Crystal & Theory & Remark & log10 of the upper-bound first-order rate constant (s⁻¹) in the high-pressure limit at 200 °C & log10 of the upper-bound first-order rate constant (s⁻¹) in the high-pressure limit at 300 °C & log10 of the upper-bound first-order rate constant (s⁻¹) in the high-pressure limit at 400 °C \\
\hline
gas-phase reaction NbO(OMe)3 → NbO(OMe)2 + OMe & a collision-limit estimate on PBE0-D3(BJ) & not checked against measurements & -28.0 & -19.7 & -13.9 \\
the gas-phase reaction PBr3 → PBr2 + Br & a collision-limit estimate on CCSD(T)//PBE0-D3(BJ) & not checked against measurements & -10.1 & -5.4 & -2.1 \\